The ligand transfer F* + HCOOH → HCOO* + HF, which hands HCOO to a top Si atom (originally bonded to 3 O and 1 F) on amorphous SiO2 with 4.1 F per nm² (1.45 nm² cell) was studied in r2SCAN+rVV10 (remark: one patch of a glass that a learned potential made; the surface is metastable, as it has a lower form), where its ZPE correction to the activation energy from the adsorbed state equals -0.06 eV, its difference in zero-point vibrational energy between the transition state and the separated reactants equals -0.02 eV, its ZPE contribution to the adsorption energy of the unreacted adsorbed state equals 0.04 eV and its zero-point energy correction to the reaction energy, from separated reactants to separated products equals -0.08 eV.